MgO [Fm-3m], V on Mg's site, charge +1, 2 unpaired electrons; GGA-PBEsol; V–O interatomic distance (4 closest O neighbours): 2.03 angstrom; d(V–O) for the 5th–6th nearest O atoms: 2.09 angstrom